Simulation summary

MnPb<sub>8</sub>O [Cm] / r2SCAN / density ρ: 10.50 g cm⁻³ / decomposition energy (negative if stable): 48 meV per atom / E<sub>coh</sub>: 3.19 eV/atom / Fermi-level density of states: 0.42 per eV per atom
NH<sub>4</sub>Br<sub>3</sub> [Pnma] / r2SCAN+D4 / density ρ: 3.15 g cm⁻³ / decomposition energy (negative if stable): -21 meV per atom